Computed values

formula  space group  case  method  remark  result
SrCaZn2Cl8  I-4  -  r²SCAN  doubtful  orientationally averaged effective hole mass (harmonic average) 1.592 m0
YGa₃Cu₄O₈  C2/m  -  PBEsol  doubtful  orientationally averaged effective hole mass (harmonic average) 3.524 m0
GaAl₂In₂BP₆  Cm  -  PBEsol  -  orientationally averaged effective hole mass (harmonic average) 0.305 m0
ordered KI₀.₂₅Cl₀.₇₅  Pm3̄m  -  PBEsol  -  orientationally averaged effective hole mass (harmonic average) 1.231 m0; G_VRH 8.43 GPa; aggregate Young's modulus Y (VRH) 21.49 GPa; frequency of the highest optical mode at Γ in the computed cell 177.4 cm⁻¹; mixing enthalpy with respect to Fm3̄m KCl and Fm3̄m KI 44.85 meV atom⁻¹; Poisson's ratio from the Hill-averaged bulk and shear moduli 0.274
Rb4Mg2IClBr6  C2/m  -  r²SCAN  doubtful  orientationally averaged effective hole mass (harmonic average) 0.993 m0
xenotime-type scandium arsenate  -  -  LDA+U  -  orientationally averaged effective hole mass (harmonic average) 2.532 m0
In2PbF4  I4/mmm  -  r2SCAN+rVV10  -  orientationally averaged effective hole mass (harmonic average) 1.758 m0
Pb₄SSe₂Te  R3m  -  optPBE-vdW  doubtful  orientationally averaged effective hole mass (harmonic average) 0.134 m0
ordered Rb₀.₅Na₂.₅As  Immm  -  TASK  doubtful  orientationally averaged effective hole mass (harmonic average) 0.630 m0
MgCd2Hf3N6  P31m  -  N12-SX  -  orientationally averaged effective hole mass (harmonic average) 0.480 m0
ordered In₁.₅Ga₀.₅S₃  P1  -  PBEsol  -  orientationally averaged effective hole mass (harmonic average) 0.642 m0; median optical transition energy 5.292 eV
SnH₂F₂  P2₁  two-dimensional crystal, number of layers: 2  r2SCAN-L  -  orientationally averaged effective hole mass (harmonic average) 2.345 m0
germanium selenide (GeSe)  R3̄m  two-dimensional crystal, number of layers: 2  WC  -  orientationally averaged effective hole mass (harmonic average) 0.242 m0
BaSr₃Sb₂O  I4mm  -  HLE16  -  orientationally averaged effective hole mass (harmonic average) 0.416 m0
GaSc₂N₃  Imm2  -  r²SCAN  -  orientationally averaged effective hole mass (harmonic average) 2.687 m0
LaTeO4F  C2/m  -  LDA  doubtful  orientationally averaged effective hole mass (harmonic average) 4.176 m0
FrRb2TaTe4  I-42m  -  r²SCAN  -  orientationally averaged effective hole mass (harmonic average) 0.919 m0
Cs₄H₂FBr  Pmmm  -  MS2  doubtful  orientationally averaged effective hole mass (harmonic average) 0.998 m0
MgBeSn₂As₄  I4̄  -  PBEsol  -  orientationally averaged effective hole mass (harmonic average) 0.121 m0; G_VRH 29.32 GPa; aggregate Young's modulus Y (VRH) 75.35 GPa; c11 81.32 GPa; c12 46.25 GPa
SrBiSe₂F  P4/nmm  two-dimensional crystal, 1 layer thick  rVV10  -  orientationally averaged effective hole mass (harmonic average) 0.143 m0
Ag₂Al₂SSe₃  C2  -  WC  doubtful  orientationally averaged effective hole mass (harmonic average) 0.475 m0
RbTlIn2I2Cl2  P2/m  -  r²SCAN  doubtful  orientationally averaged effective hole mass (harmonic average) 0.409 m0
Ge2SSe  Pmc21  sheet, 1 layer  LDA  -  orientationally averaged effective hole mass (harmonic average) 0.141 m0
Cs₂AgAuCl₂Br₄  I4/mmm  -  r2SCAN+D3(BJ)+SOC  -  orientationally averaged effective hole mass (harmonic average) 0.414 m0
Sn₂SiGeN₄  Cm  -  PBEsol  -  orientationally averaged effective hole mass (harmonic average) 0.619 m0; G_VRH 86.97 GPa; aggregate Young's modulus Y (VRH) 211.4 GPa; frequency of the highest optical mode at Γ in the computed cell 859.5 cm⁻¹; mixing enthalpy with respect to Ima2 SnGeN₂ and Ima2 SnSiN₂ 1.852 meV atom⁻¹; Poisson's ratio from the Hill-averaged bulk and shear moduli 0.216
NaLiO2  Cmcm  -  PBEsol  doubtful  orientationally averaged effective hole mass (harmonic average) 1.843 m0
Cs₂CoSe₂F  P3̄m1  -  r2SCAN+rVV10  doubtful  orientationally averaged effective hole mass (harmonic average) 1.359 m0
BaHBr2  Pm  -  vdW-DF2  doubtful  orientationally averaged effective hole mass (harmonic average) 2.874 m0
SrCaLa₂Ag₂Te₆  Pm  -  WC  -  orientationally averaged effective hole mass (harmonic average) 0.412 m0
Sc2Ag2HfZrS8  C2/m  -  r²SCAN  -  orientationally averaged effective hole mass (harmonic average) 0.407 m0; mixing enthalpy with respect to Imma ScAgZrS₄ and Imma ScAgHfS₄ 0.065 meV atom⁻¹
CdZnSiGeAs₄  I4̄  -  HSE06  -  orientationally averaged effective hole mass (harmonic average) 0.162 m0; mixing enthalpy with respect to I4̄ CdZnSi₂As₄ and I4̄ CdZnGe₂As₄ 1.774 meV atom⁻¹
Cs3RbSr4Sb4  I4mm  -  r²SCAN  -  orientationally averaged effective hole mass (harmonic average) 0.970 m0; G_VRH 7.10 GPa; aggregate Young's modulus Y (VRH) 18.58 GPa; mixing enthalpy with respect to P4/nmm RbSrSb and P4/nmm CsSrSb 1.311 meV atom⁻¹; Poisson's ratio from the Hill-averaged bulk and shear moduli 0.309; vL (polycrystal) 2.592 km s⁻¹